Bi at the Hf position in monoclinic hafnia (space group P21/c) (net magnetization 0 μB (q = +1), 1 μB (q = 0)) was studied in hybrid DFT (HSE06) (remark: one charge is never the lowest (negative U); such barriers missed their lab check, and real ones can be far lower), where its classical capture barrier from the configuration-coordinate curves (electron capture at charge +1) equals 1.29 eV and its Marcus capture barrier (electron capture at charge +1) equals 1.40 eV.